{"compound": "Co2MnAl", "space_group": "Fm-3m", "system": "(210) surface", "method": "r²SCAN", "work function [eV]": 4.3}